Calculations on a Zn atom (bonded to 4 O; 3.12 Å from the defect) at an O vacancy (charge 0; the missing O was bonded to 2 In and 2 Zn; nearest metals In at 1.6 Å, In at 1.9 Å, Zn at 2.4 Å, Zn at 3.1 Å and Ga at 3.6 Å) in low-density a-InGaZnO<sub>4</sub> model with ρ = 5.53 g·cm⁻³ with r2SCAN (remark: not checked against measurements; a learned potential made the glass; with the core hole its sign may differ) yield a Zn 1s binding energy shift in the initial-state approximation, relative to the Zn mean in the pristine film of 0.59 eV and a Zn 1s binding energy shift in the initial-state approximation, relative to the same atom without the defect of 0.36 eV.